First-principles data

With r2SCAN+rVV10, we obtain for C24H20Cl2O2 in P-1 a nearest-neighbour bond length d(C–H) of 1.08 Å, a nearest-neighbour bond length d(C–O) of 1.22 Å, a smallest carbon–carbon separation d_min of 1.38 Å and a nearest-neighbour bond length d(C–Cl) of 1.73 Å. Calculations on AgPt2Se3 (silver platinum selenide) in P-3m1 with r2SCAN yield a me* in the ab plane of 0.16 m0 and an effective electron mass in the c direction of 0.45 m0. Calculations on the Mg-Ir compound MgIr8 in I4/mmm with r2SCAN yield a smallest iridium–iridium separation d_min of 2.64 Å and a nearest-neighbour bond length d(Mg–Ir) of 2.72 Å. With HSE06, we obtain for C16H12FeN8 in C2/c a computed band gap of 3.38 eV.